Simulation summary

* Ni₇Mn₈O₂₄ (space group P3, trigonal): HSE06 maximum atomic magnetic moment μ_max 2.56 Bohr magnetons, net magnetization 0.19 T, min(E_non-FM) − EFM -54 meV per magnetic atom
* Mg₃IrO₆ (space group R-3, rhombohedral): r²SCAN signed distance to the hull of all other phases (positive above) 27 meV/atom
* zinc-blende AlN: r²SCAN+rVV10 E(NaCl-type) − E(this structure) 124 meV/atom
* NbTeF2 (space group P4/mmm): r²SCAN+rVV10 (remark: the magnetic order is undecided) magnetic moment 0.21 μB/atom
* TiGa3Si2 (space group P6322): r²SCAN ρ 5.67 g/cm^3, signed distance to the hull of all other phases (positive above) 241 meV/atom, atomization energy per atom 3.79 eV per atom, N(EF) 0.22 per eV per atom
* TiRu₂ (space group I4/mmm, tetragonal): r²SCAN formation energy per atom -0.28 eV per atom
* Mn5CP2 (space group Pmna): r²SCAN+rVV10 maximum atomic magnetic moment μ_max 3.34 Bohr magnetons, net magnetization 0.12 T, Fermi-level spin polarization magnitude 42 %
* Sr₄ON₂ (space group Fd-3m, cubic): PET-MAD, harmonic, on a structure that the potential relaxed and DFT didn't lowest zone-center optical phonon frequency (MLIP, imaginary shown as negative) 80 cm⁻¹, MLIP highest zone-center phonon frequency without the non-analytical correction 443 cm⁻¹, phonon ω_min over cell-doubling q (ML potential, < 0 if imaginary) 45 cm⁻¹, most negative phonon frequency (MLIP, 0 if no imaginary modes) 0 cm⁻¹, phonon ω_max (MLIP) 450 cm⁻¹, mean phonon frequency ⟨ω⟩ (MLIP) 209 cm⁻¹
* Y₂CoSe (space group Cmcm, orthorhombic): r²SCAN V/N 22.8 Å³/atom
* Na₂BaTc₂O₃(PO₄)₂ (space group R32, rhombohedral): HSE06 maximum atomic magnetic moment μ_max 1.37 Bohr magnetons, net magnetization 0.00 T, min(E_non-FM) − EFM -335.1 meV per magnetic atom
* Mg₂AlCr₃O₆(CO₃)₂ (space group R3, rhombohedral): r²SCAN V/N 9.6 Å³/atom
* In₅AsP₄ (space group P4/mmm, tetragonal): r²SCAN+rVV10 V/N 22.3 Å³/atom
* NiAs2S4 (space group C2/m): r²SCAN+rVV10 maximum atomic magnetic moment μ_max 1.35 Bohr magnetons, net magnetization 0.00 T, min(E_non-FM) − EFM -30 meV per magnetic atom
* Bi₂ZnZrO₆ (space group Pc, monoclinic): r²SCAN+rVV10 theoretical direct gap Eg^dir 3.49 eV
* CaB₂TeO₆ (space group P1, triclinic): r²SCAN ρ 3.74 g/cm^3, signed distance to the hull of all other phases (positive above) 76 meV/atom, atomization energy per atom 5.69 eV per atom
* Ti₃Rh₂ (space group I4/mmm, tetragonal): r²SCAN (remark: the crystal is unstable) exothermicity of the H₂ uptake reaction 1.35 eV per molecule
* W7Ge3 (space group P42/m): r²SCAN V/N 15.4 Å³/atom
* Ni₃Fe₆TeO₁₅ (space group R3c, rhombohedral), transition: Néel: HSE06 fit to orders mean-field Néel temperature T_N from HSE06 energy mapping 889 K, Curie–Weiss temperature ΘCW from a spin-model fit to HSE06 energies of magnetic orders -791 K, width of the magnon spectrum from mapping HSE06 energies of magnetic orders onto a spin model 106 meV, magnon speed from a fit to HSE06 energies of magnetic configurations 22.6 km/s
* CsNi3Te4 (space group P6/mmm), no spin: r²SCAN+rVV10 formation energy per atom -0.32 eV per atom
* Cu₃WO₅ (space group Pc, monoclinic): r²SCAN+U V/N 11.7 Å³/atom
* Cu₁₀In₄Ga₅AlS₂₀ (space group I-4, tetragonal), light: 638, lifetime: 1, gap: HSE06, bands: semilocal: HSE06, with r²SCAN's spin-orbit correction theoretical cell absorber Eg 1.81 eV
* AuSe2 (space group Pbca), no spin: optB86b-vdW formation energy per atom 0.06 eV per atom
* YFeOs (space group Imma, orthorhombic), double counting: fixed, kelvin: 600: r²SCAN+DMFT at 600 K with a fixed double counting magnetic-ion share of the DMFT DOS at the gap edge where that share is smaller (0 if gapless or if a wide band sets the gap) 0.00 %
* BeGaSiP3 (space group C2): r²SCAN+rVV10 V/N 17.7 Å³/atom